Calculated properties

Task: estimate the r²SCAN+rVV10 result for a single Ru adatom on suspended graphene containing a H-passivated divacancy, one H on each of its 4 edge atoms (remark: this method missed its lab check; a lower state that displaces an atom of the sheet isn't counted).
Answer: binding energy (at its deepest site, against the free atom, positive if bound) 3.32 eV, energy relative to bulk Ru (at its deepest site) 3.35 eV and energy relative to an adatom on the pristine sheet (at its deepest site) -1.89 eV

Q: What does HSE06 ΔSCF on r²SCAN+rVV10 geometries give for a C atom (bonded to 3 H and C) of intact adsorbed acetic acid on bare β-Si3N4(0001) (coverage 0.67 per nm²) (remark: not checked against measurements; the surface is metastable, as it has a lower form; at best metastable, as a reacted form is lower)?
A: The core-level C 1s binding-energy shift (relative to C bonded to 3 H and C in gaseous AcOH) is -1.18 eV.

Q: What does PBE0-D3(BJ)/SMD//B3LYP-D4 give for the aqueous reaction HF + H6O5Si3 (SMILES O[Si]1(O)O[SiH2]O[SiH2]O1) → SiF(OH)2(OSiH2OSiH2OH) (pure water as a continuum only, non-dissociated solutes at 1 mol/L) (remark: checked against only a few measurements; the continuum hydrates HF too weakly)?
A: The Gibbs energy of reaction at 25 °C is -22.1 kJ/mol.

Task: estimate the ωB97X-D3(BJ) result for gaseous ReOF3 (name: trifluorooxorhenium).
Answer: Hirshfeld charge on the Re atom 0.85 e, Hirshfeld charge on the O atom -0.24 e, least positive Hirshfeld charge on one F atom -0.21 e, most positive Hirshfeld charge on one F atom -0.20 e, Hirshfeld spin population on the Re atom 1.61 and Hirshfeld spin population on the O atom 0.05

Task: estimate the PBE0-D3(BJ)//ωB97X-D3(BJ) result for the formation of rearranged BCl(OSiH3)⁻ and neutral Cl by DEA to BCl2(OSiH3) in the gas phase (remark: not checked against measurements).
Answer: thermochemical threshold energy at 0 K 2.50 eV

Task: estimate the rev-vdW-DF2 result for the formation of Al(N(CH3)2)2F* and RuF4* from Al(N(CH3)2)2* and RuF5* on the Al termination of RuAl(100) (remark: this method puts whole depositions too far uphill).
Answer: reaction energy (each species adsorbed separately) -2.72 eV

Task: estimate the vdW-DF2 result for SiHMe3 adsorbed on bare Ti(0001) (undissociated, 0.84 molecules/nm²) (remark: the same calculation in r2SCAN+rVV10 missed its lab check; at best metastable, as a reacted form is lower in r2SCAN+rVV10).
Answer: adsorption energy (negative if bound) -0.53 eV

Q: What does B3LYP-D4/C-PCM with no outer waters give for [MoF2(H2O)4]⁺(aq) (S = 3/2 state in an octahedral environment)?
A: The O-H bond length of the most positive H is 0.973 Å, the zero-point energy is 268.6 kJ/mol and the coordination number of Mo is 6.

Task: estimate the DD-r²SCAN result for the complex formed by an Y dopant on an Al site and a missing Al atom in wurtzite aluminum nitride (net magnetization 3 μB (q = 0), 2 μB (q = -1)) (remark: the spin is unsure).
Answer: transition level above valence band (0/-1) 2.26 eV and transition level below conduction band (0/-1) 4.39 eV

Q: What does optB88-vdW//rev-vdW-DF2 give for the reaction HCOOH* → HCO* + OH* on Ru(0001) precovered with 1.3 PhEt per nm² (1.59 nm² cell, PhEt: ethylbenzene) (remark: the same calculation in rev-vdW-DF2 missed its lab check on clean surfaces' barriers)?
A: The activation barrier from the adsorbed reactant is 0.17 eV.

Q: What does B2GP-PLYP-D3(BJ)//ωB97X-D3(BJ) give for gaseous CoCl2(NH2) (name: amidodichlorocobalt) (remark: not checked against measurements; not a one-electron transition, so may not be a spectrum's first strong band)?
A: The anion vertical detachment energy is 4.07 eV.

Q: What does B2GP-PLYP-D3(BJ)//ωB97X-D3(BJ) give for the gas-phase dissociative electron attachment e⁻ + FeCp(CO) → Fe(CO) + Cp⁻ (remark: not checked against measurements; spin-contaminated; a ground state's spin is unsure)?
A: The thermochemical threshold energy at 0 K is 1.80 eV.

Q: What does r²SCAN-D4/SMD//B3LYP-D4 give for Si–N bond cleavage by HF2⁻ at Si(NH2)2-NH in the Si(NH2)2NH(SiH2NH)2 ring (silicon nitride cluster model) in aqueous solution (3 additional explicit water molecules, 1 M etchant, associative mechanism) (remark: this method missed its lab check)?
A: The Gibbs energy of the reactant complex relative to the separated reactants (25 °C) is 11.6 kJ/mol, the Gibbs energy of the first transition state relative to the separated reactants (Si-F forms, 25 °C) is 27.4 kJ/mol, the Gibbs energy of the first intermediate relative to the separated reactants (adduct, 25 °C) is -1.9 kJ/mol, the Gibbs energy of the second intermediate relative to the separated reactants (adduct, 25 °C) is 33.5 kJ/mol, the Gibbs energy of the third intermediate relative to the separated reactants (adduct, 25 °C) is 7.5 kJ/mol and the Gibbs energy of the fourth transition state relative to the separated reactants (Si-N breaks, 25 °C) is 13.8 kJ/mol.

Task: estimate the RPBE//rev-vdW-DF2 result for the elementary step chain-C6* → CCCCC* + C* on Mo3Si(110) (Si termination) (chain-C6: a chain of bare carbon atoms).
Answer: activation barrier from the adsorbed reactant 1.06 eV

Task: estimate the one-shot HSE06 on r²SCAN+rVV10 orbitals and geometries result for a free-standing (110) film of 6 cation layers cut from tetragonal (P42/nmc) HfO2 (indexed on a 3.6 × 3.6 × 5.2 Å cell, with 1 × (3 O replaced by 2 N) on each face per 26 Å² cell) (remark: not checked against measurements; it may have no barrier to the lower form; only metastable).
Answer: surface energy (mean of both faces, relative to the crystal and free NH3 and H2O at 0 K) 4.50 J/m2 and energy relative to the bulk monoclinic (P21/c) phase and free NH3 and H2O at 0 K 1373.2 meV per cation

Task: estimate the transition-state theory on optB88-vdW//r²SCAN+rVV10 result for the reaction [S]* + Hf(MeCp)2Me(OMe) → Me* + [S]Hf(MeCp)2(OMe)* (Hf(MeCp)2Me(OMe) = methoxo(methyl)bis(methylcyclopentadienyl)hafnium) at a full inhibitor layer of butanethiol (bound by BuSH → C4H9* + S* + ½ H2; 2.7 per nm²) on bare tungsten(110) (surface cell area 1.48 nm², p = 10 Pa) (remark: not checked against measurements; from a constrained structure, not a true saddle; with estimated vibrations).
Answer: log10 of the rate constant of the reaction from the adsorbed state in s⁻¹ (250 °C) 0.4